Simulation summary

r²SCAN predicts that a substitutional Pd impurity at the Ni site (next to 4 Co, 2 Fe, 2 Mn and 4 Ni) in MnFeCo2Ni4 in P-4m2 (1/16 substitution) has an a-axis lattice constant of 3.566 angstrom, a c lattice constant of 7.075 angstrom, an average nearest-neighbor distance at the 12-coordinate dopant site of 2.561 angstrom and a change in cell volume per atom of 1.670 %.

GGA-PBEsol predicts that a substitutional As impurity at the In site in rock salt InTe (3.7% As-doped) has an a-axis lattice constant of 6.155 angstrom, an average nearest-neighbor distance at the 6-coordinate dopant site of 2.959 angstrom and a change in cell volume per atom of -0.101 %.

r²SCAN gives SrCa2Mg2Ga2 in R-3m an a-axis lattice constant of 4.871 angstrom, a c lattice constant of 29.01 angstrom, a D_calc of 2.974 g cm⁻³, a nearest-neighbor distance averaged over all atoms of 3.018 angstrom and a minimum nearest-neighbour distance of 2.820 angstrom.

r²SCAN predicts that SrLaCu2Sb2 in P-3m1 has an a-axis lattice constant of 4.447 angstrom and a c lattice constant of 8.928 angstrom.

r²SCAN+D3(BJ) predicts that a substitutional Pd impurity at the Nb site in 2H-NbS2 (1/8 substitution) has an a-axis lattice constant of 3.318 angstrom, a c lattice constant of 12.01 angstrom, an average nearest-neighbor distance at the 6-coordinate dopant site of 2.516 angstrom and a change in cell volume per atom of -0.064 %.

r²SCAN gives In2GaAsSb2 in I-4m2 an a-axis lattice constant of 4.432 angstrom and a c lattice constant of 18.83 angstrom.

r²SCAN predicts that Ti2Hf2MoC5 in R-3m has an a-axis lattice constant of 3.151 angstrom and a c lattice constant of 38.66 angstrom.

r²SCAN gives AgSnSb in F-43m an a-axis lattice constant of 6.809 angstrom.

GGA-PBEsol gives MnCo3Al2 in P4/mmm an a-axis lattice constant of 2.825 angstrom, a c lattice constant of 8.432 angstrom, a D_calc of 7.051 g cm⁻³, a nearest-neighbor distance averaged over all atoms of 2.435 angstrom and a minimum nearest-neighbour distance of 2.417 angstrom.

r²SCAN gives a substitutional Ge impurity at the P site in In4PAs2Sb in P-4m2 (1/4 substitution) an a-axis lattice constant of 4.358 angstrom, a c lattice constant of 12.44 angstrom, an average nearest-neighbor distance at the 4-coordinate dopant site of 2.608 angstrom and a change in cell volume per atom of 0.657 %.

r²SCAN+rVV10 predicts that a substitutional Ru impurity at the Hf site in HfSe3 in P21/m (1/8 substitution) has an a-axis lattice constant of 5.458 angstrom, a b-axis lattice constant of 3.681 angstrom, a c lattice constant of 9.450 angstrom, an average nearest-neighbor distance at the 8-coordinate dopant site of 2.687 angstrom and a change in cell volume per atom of -0.462 %.

r²SCAN predicts that a substitutional Cu impurity at the Rh site in LaRhNiAl2 in Cmme (1/6 substitution) has an a-axis lattice constant of 6.005 angstrom, a b-axis lattice constant of 6.069 angstrom, a c lattice constant of 9.940 angstrom, an average nearest-neighbor distance at the 4-coordinate dopant site of 2.475 angstrom and a change in cell volume per atom of -0.247 %.

r²SCAN gives Ti3N in P6322 an a-axis lattice constant of 5.136 angstrom and a c lattice constant of 4.825 angstrom.

GGA-PBEsol gives a substitutional Gd impurity at the Y site (site 2 of 2) in C-type Y2O3 (1/16 substitution) an a-axis lattice constant of 10.55 angstrom, an average nearest-neighbor distance at the 6-coordinate dopant site of 2.297 angstrom and a change in cell volume per atom of 0.317 %.

r²SCAN predicts that a substitutional P impurity at the S site in Y6CuSe3S2 in C2/m (1/8 substitution) has an a-axis lattice constant of 6.954 angstrom, a b-axis lattice constant of 12.04 angstrom, a c lattice constant of 7.018 angstrom, an average nearest-neighbor distance at the 6-coordinate dopant site of 2.779 angstrom and a change in cell volume per atom of 0.248 %.

HSE06 gives a substitutional Rh impurity at the Cu site in 3R delafossite YCuO2 (14.3% Rh-doped) an a-axis lattice constant of 3.535 angstrom, a c lattice constant of 17.14 angstrom, an average nearest-neighbor distance at the 2-coordinate dopant site of 1.909 angstrom and a change in cell volume per atom of 0.808 %.